pristine TiN(100), reaction Mo(cht)(CO)3 → C10H7MoO3* + H* (by C-H scission, on the surface's metal atoms; Mo(cht)(CO)3 = tricarbonyl(cycloheptatriene)molybdenum) at a full inhibitor layer of butanethiol (bound by BuSH → C4H9S* + ½ H2; 5.6 per nm²), less one molecule per cell,, 10 Pa gas pressure, 1.78 nm² cell
functional: transition-state theory on rev-vdW-DF2//r2SCAN+rVV10
remark: not checked against measurements; from a constrained structure, not a true saddle; the final products' energy is unknown; the inhibitors move aside, over an unknown barrier; the reference layer relaxed to a lower form; with estimated vibrations
log10 of the net rate per site in s⁻¹, ignoring competing reactions (150 °C): -38.8
log10 of the net rate per site in s⁻¹, ignoring competing reactions (250 °C): -32.0
log10 of the net rate per site in s⁻¹, ignoring competing reactions (350 °C): -27.4

bare copper(111), reaction [C6H6N]* + SiH2I2 → I* + [C6H6N]SiH2I at a full inhibitor layer of aniline (bound by aniline → C6H6N* + ½ H2; 5.4 per nm²), 10 Pa gas pressure, 1.48 nm² cell
functional: transition-state theory on optB88-vdW//r2SCAN+rVV10
remark: not checked against measurements; a lower path may exist; from a constrained structure, not a true saddle; the final products' energy is unknown; with estimated vibrations
log10 of the net rate per site in s⁻¹, ignoring competing reactions (250 °C): -42.6
log10 of the net rate per site in s⁻¹, ignoring competing reactions (400 °C): -32.9
log10 of the net rate per site in s⁻¹, ignoring competing reactions (550 °C): -26.6

amorphous SiO2 with 4.1 OH per nm², reaction O-H* + RuO4 → O-RuO3(OH)* at a full inhibitor layer of 1,2,4-triazole (bound by triazole + OH* → C2H2N3* + H2O; 3.4 per nm²), 1.45 nm² cell, gas at 10 Pa
functional: transition-state theory on r2SCAN+rVV10
remark: not checked against measurements; an unconfirmed saddle; one patch of a glass that a learned potential made; the product can fall back, so it assumes a further step that takes 1 s; the slab has a lower form; with estimated vibrations
log10 of the net rate per site in s⁻¹, ignoring competing reactions (150 °C): -27.6
log10 of the net rate per site in s⁻¹, ignoring competing reactions (250 °C): -24.6
log10 of the net rate per site in s⁻¹, ignoring competing reactions (350 °C): -22.6

a-Al₂O₃ slab with 7.2 surface OH per nm², reaction [C4H7O2]* + Mo(CO)6 → [C4H7O2]Mo(CO)5* + CO at a full inhibitor layer of butanoic acid (bound by nPrCOOH + OH* → C4H7O2* + H2O; 4.5 per nm²), 10 Pa gas pressure, 1.11 nm² cell
functional: transition-state theory on optB88-vdW//r2SCAN+rVV10
remark: not checked against measurements; one patch of a glass that a learned potential made; the slab has a lower form; with estimated vibrations
log10 of the net rate per site in s⁻¹, ignoring competing reactions (150 °C): -12.5
log10 of the net rate per site in s⁻¹, ignoring competing reactions (250 °C): -10.1
log10 of the net rate per site in s⁻¹, ignoring competing reactions (350 °C): -8.5

Cu₂O(100) model of the Cu native oxide, with 5.6 bridging OH sites per nm², reaction H2 → H* + H*, 10 Pa gas pressure, 1.43 nm² cell
functional: transition-state theory on rev-vdW-DF2//r2SCAN+rVV10
remark: r2SCAN+rVV10 missed its lab check on barriers; a higher saddle may lie on the way; a lower path may exist; the product can fall back, so it assumes a further step that takes 1 s; with estimated vibrations
log10 of the net rate per site in s⁻¹, ignoring competing reactions (150 °C): -13.8
log10 of the net rate per site in s⁻¹, ignoring competing reactions (250 °C): -12.8
log10 of the net rate per site in s⁻¹, ignoring competing reactions (350 °C): -12.6
log10 of the net rate per site in s⁻¹, ignoring competing reactions (450 °C): -12.5

OH/NH-covered β-Si₃N₄(0001), with 6.0 OH nm⁻² and 6.0 NH nm⁻², reaction N-H* + Hf(NMe2)4 → N-Hf(NMe2)3* + HNMe2 (Hf(NMe2)4 = tetrakis(dimethylamido)hafnium) at a full inhibitor layer of bis(dimethylamino)dimethylsilane (bound by SiMe2(NMe2)2 + H* → SiC4H12N* + C2H7N; 2.0 per nm²), 10 Pa gas pressure, 1.50 nm² cell
functional: transition-state theory on HSE06-D3(BJ)//r2SCAN+rVV10
remark: not checked against measurements; a surface atom is drawn up, over an unknown barrier; from a constrained structure, not a true saddle; other bonds change too; the final products' energy is unknown; the slab has a lower form; with estimated vibrations
log10 of the net rate per site in s⁻¹, ignoring competing reactions (150 °C): -60.0
log10 of the net rate per site in s⁻¹, ignoring competing reactions (250 °C): -49.1
log10 of the net rate per site in s⁻¹, ignoring competing reactions (350 °C): -41.6

AlN(0001), with NH2 on three in four of the top Al atoms and NH3 on the rest, reaction NH2* + AcOH → OAc* + NH3 (AcOH = acetic acid), 1.00 nm² cell, gas at 10 Pa
functional: transition-state theory on rev-vdW-DF2//r2SCAN+rVV10
remark: this method missed its lab check on sticking probabilities; a lower path may exist; the polar slab has an unscreened field; with estimated vibrations
log10 of the net rate per site in s⁻¹, ignoring competing reactions (150 °C): -28.6
log10 of the net rate per site in s⁻¹, ignoring competing reactions (250 °C): -23.1
log10 of the net rate per site in s⁻¹, ignoring competing reactions (350 °C): -19.4
log10 of the net rate per site in s⁻¹, ignoring competing reactions (450 °C): -16.7

a-HfO₂ slab with 6.7 surface OH per nm², reaction SiMe2(tBu)(NMe2) → SiMe2(tBu)* + NMe2* (with further changes of bonds; SiMe2(tBu)(NMe2) = (tert-butyl)(dimethylamino)dimethylsilane), 10 Pa gas pressure, 1.19 nm² cell
functional: transition-state theory on ωB97M-V//r2SCAN+rVV10
remark: r2SCAN+rVV10 missed its lab check on sticking probabilities; a lower path may exist; one patch of a glass that a learned potential made; other bonds change too; with estimated vibrations
log10 of the net rate per site in s⁻¹, ignoring competing reactions (150 °C): -16.5
log10 of the net rate per site in s⁻¹, ignoring competing reactions (250 °C): -14.2
log10 of the net rate per site in s⁻¹, ignoring competing reactions (350 °C): -12.6
log10 of the net rate per site in s⁻¹, ignoring competing reactions (450 °C): -11.4

a-TiO₂ slab with 4.1 surface OH per nm², reaction [C2H5O]* + Hf(NMe2)4 → NMe2* + [C2H5O]Hf(NMe2)3 (Hf(NMe2)4 = tetrakis(dimethylamido)hafnium) at a full inhibitor layer of ethanol (bound by EtOH + OH* → C2H5O* + H2O; 4.1 per nm²), 10 Pa gas pressure, 1.46 nm² cell
functional: transition-state theory on optB88-vdW//r2SCAN+rVV10
remark: not checked against measurements; no saddle was found; one patch of a glass that a learned potential made; the adsorbed product is only the whole precursor, with a bridging ligand; the products lie above the transition state; with estimated vibrations
log10 of the net rate per site in s⁻¹, ignoring competing reactions (150 °C): 2.4
log10 of the net rate per site in s⁻¹, ignoring competing reactions (250 °C): 3.7
log10 of the net rate per site in s⁻¹, ignoring competing reactions (350 °C): 3.6

bare tungsten(110), reaction HCOOH → O2CH* + H* (by O-H scission), 10 Pa gas pressure, 1.13 nm² cell
functional: transition-state theory on rev-vdW-DF2//r2SCAN+rVV10
remark: this method missed its lab check on sticking probabilities; with estimated vibrations
log10 of the net rate per site in s⁻¹, ignoring competing reactions (150 °C): 4.6
log10 of the net rate per site in s⁻¹, ignoring competing reactions (250 °C): 4.5
log10 of the net rate per site in s⁻¹, ignoring competing reactions (350 °C): 4.5
log10 of the net rate per site in s⁻¹, ignoring competing reactions (450 °C): 4.5

bare ruthenium(0001), reaction [C5H14NSi]* + Hf(NMe2)4 → NMe2* + [C5H14NSi]Hf(NMe2)3* (Hf(NMe2)4 = tetrakis(dimethylamido)hafnium) at a full inhibitor layer of (dimethylamino)trimethylsilane (bound by SiMe3(NMe2) → SiC5H14N* + ½ H2; 1.9 per nm²), 10 Pa gas pressure, 1.57 nm² cell
functional: transition-state theory on rev-vdW-DF2//r2SCAN+rVV10
remark: not checked against measurements; from a constrained structure, not a true saddle; the product can fall back, so it assumes a further step that takes 1 s; with estimated vibrations
log10 of the net rate per site in s⁻¹, ignoring competing reactions (150 °C): -25.0
log10 of the net rate per site in s⁻¹, ignoring competing reactions (250 °C): -22.7
log10 of the net rate per site in s⁻¹, ignoring competing reactions (350 °C): -22.2

hydroxylated m-ZrO₂(1̄11), bridging OH coverage 4.5 nm⁻², reaction [C4H9S]* + Hf(NMe2)4 → NMe2* + [C4H9S]Hf(NMe2)3 (Hf(NMe2)4 = tetrakis(dimethylamido)hafnium) at a full inhibitor layer of butanethiol (bound by BuSH + OH* → C4H9S* + H2O; 3.0 per nm²), less one molecule per cell,, 10 Pa gas pressure, 1.33 nm² cell
functional: transition-state theory on HSE06-D3(BJ)//r2SCAN+rVV10
remark: not checked against measurements; no saddle was found; the adsorbed product is only the whole precursor, with a bridging ligand; the products lie above the transition state; with estimated vibrations
log10 of the net rate per site in s⁻¹, ignoring competing reactions (150 °C): -6.5
log10 of the net rate per site in s⁻¹, ignoring competing reactions (250 °C): -4.6
log10 of the net rate per site in s⁻¹, ignoring competing reactions (350 °C): -3.4

bare Pt(111), reaction MoCl5 → MoCl4* + Cl*, 1.07 nm² cell, gas at 10 Pa
functional: transition-state theory on optB88-vdW//r2SCAN+rVV10
remark: r2SCAN+rVV10 missed its lab check on sticking probabilities; includes a change of the surface's moments; its electronic state is in doubt; the product can fall back, so it assumes a further step that takes 1 s
log10 of the net rate per site in s⁻¹, ignoring competing reactions (150 °C): 0.4
log10 of the net rate per site in s⁻¹, ignoring competing reactions (250 °C): 0.4
log10 of the net rate per site in s⁻¹, ignoring competing reactions (350 °C): 0.4
log10 of the net rate per site in s⁻¹, ignoring competing reactions (450 °C): 0.4

bare molybdenum(110), reaction Mo(cht)(CO)3 → Mo(cht)(CO)2* + CO* (Mo(cht)(CO)3 = tricarbonyl(cycloheptatriene)molybdenum), 10 Pa gas pressure, 1.12 nm² cell
functional: transition-state theory on r2SCAN+rVV10
remark: this method missed its lab check on sticking probabilities; a higher saddle may lie on the way; the adsorbed molecule has a nearly broken bond; the product can fall back, so it assumes a further step that takes 1 s
log10 of the net rate per site in s⁻¹, ignoring competing reactions (150 °C): 2.4
log10 of the net rate per site in s⁻¹, ignoring competing reactions (250 °C): 2.0
log10 of the net rate per site in s⁻¹, ignoring competing reactions (350 °C): 1.6
log10 of the net rate per site in s⁻¹, ignoring competing reactions (450 °C): 1.4

amorphous WO3 with 4.1 OH per nm² (a model of tungsten's native oxide), reaction O-H* + MoOF4 → O-MoOF3* + HF, 1.46 nm² cell, gas at 10 Pa
functional: transition-state theory on rev-vdW-DF2//r2SCAN+rVV10
remark: this method missed its lab check on sticking probabilities; an unconfirmed saddle; an upper limit; one patch of a glass that a learned potential made; with estimated vibrations
log10 of the net rate per site in s⁻¹, ignoring competing reactions (150 °C): 3.1
log10 of the net rate per site in s⁻¹, ignoring competing reactions (250 °C): 2.9
log10 of the net rate per site in s⁻¹, ignoring competing reactions (350 °C): 2.7
log10 of the net rate per site in s⁻¹, ignoring competing reactions (450 °C): 2.5

amorphous MoO3 with 4.1 OH per nm² (a model of molybdenum's native oxide), reaction O-H* + HfCl4 → O-HfCl3* + HCl at a full inhibitor layer of acetic acid (bound by AcOH + OH* → C2H3O2* + H2O; 4.1 per nm²), less one molecule per cell,, 1.46 nm² cell, gas at 10 Pa
functional: transition-state theory on rev-vdW-DF2//r2SCAN+rVV10
remark: not checked against measurements; a structure isn't fully relaxed; from a constrained structure, not a true saddle; one patch of a glass that a learned potential made; the reference layer relaxed to a lower form; the true top may be higher; with estimated vibrations
log10 of the net rate per site in s⁻¹, ignoring competing reactions (150 °C): 4.2
log10 of the net rate per site in s⁻¹, ignoring competing reactions (250 °C): 4.0
log10 of the net rate per site in s⁻¹, ignoring competing reactions (350 °C): 3.7